First-principles data

HSE06 predicts that La on B's site in zinc-blende BP [F-43m] (charge +1, 1 unpaired electron, La relaxed off the site) (remark: rough, as its electronic state depends on the k-points) has a d(La–P) for the nearest P atom among the neighbours of La and of its original site of 2.54 angstrom, a La–P bond-stretching force constant (closest P atom among the neighbours of La and of its original site) of 13.0 eV/Å², an interatomic distance from La to its 2nd nearest P among the neighbours of La and of its original site of 2.54 angstrom, a spring constant for stretching between lanthanum and the 2nd closest phosphorus atom adjacent to it or to its initial position of 11.0 eV/Å², a lanthanum–phosphorus separation (3rd closest P atom neighbouring La or its initial position) of 2.58 angstrom and a La–P stretching force constant for the 3rd nearest P among the neighbors of La and of its initial site of 12.5 eV/Å².

HSE06 predicts that a La-for-Al substitution in cubic aluminum monophosphide (uncharged) (remark: from a small supercell, whose images affect the defect strongly) has a La–P interatomic distance (4 closest P neighbours) of 2.75 angstrom and a La–P stretching force constant for the 4 nearest P neighbors of 7.3 eV/Å².